HSE predicts that CuCdAlTe$_3$ in Cm has a calculated bandgap energy of 1.5 eV.

r²SCAN predicts that melilite-type Ca$_2$ZnSi$_2$O$_7$ has a magnetization M of 0.0 μB per atom.

HSE gives Pb$_2$SbCl in R$\bar{3}$m a calculated bandgap energy of 0.1 eV.

r²SCAN gives Co$_8$Rh$_{15}$MoS$_{32}$ in R$\bar{3}$m a mass density of 5.47 g/cm³, a formation energy with respect to competing phases of 19 meV/atom and an atomization energy per atom of 4.53 eV atom⁻¹.

DD-r²SCANH with spin-orbit coupling predicts that Ba$_3$Ge$_2$B$_6$O$_{16}$ in P$\bar{1}$ has a calculated bandgap energy of 8.2 eV.

HSE predicts that ZnV$_2$O$_6$ in C2/m has a heat of formation of -2.2 eV atom⁻¹.

r²SCAN predicts that the (010) face of CuGeAsTe in Pmn2$_1$ has a surface formation energy of 0.3 J/m^2.

r²SCAN+rVV10 predicts that BiMgScSe$_4$ in P2/m has a magnetization M of 0.0 μB per atom.